Calculated properties

crystal & space group & case & method & volume [Å³ per atom] \\
\hline
Cs2RbTlCl4 & I4/mmm & +2% uniaxial strain along [001] & DFT (LDA) & 35 \\
Ta3W2Co & P4/mmm & - & r²SCAN+rVV10 & 16 \\
GaBAs$_{2}$ & R3m & - & mBEEF & 18 \\
Be4Br6ICl & P1 & - & DFT (LDA) & 25 \\
SrZn$_{3}$Ga & I4mm & - & r²SCAN+D3(BJ) & 20 \\
Nb$_{5}$Si & Cmmm & - & DFT-HSE06 & 17 \\
Cu$_{2}$ZnHfS$_{2}$Te$_{2}$ & Fmm2 & at 4 GPa & rev-vdW-DF2 & 23 \\
ordered In$_{0.6}$Al$_{0.4}$As$_{0.2}$Sb$_{0.8}$ & R3m & - & DFT-HSE06 & 31 \\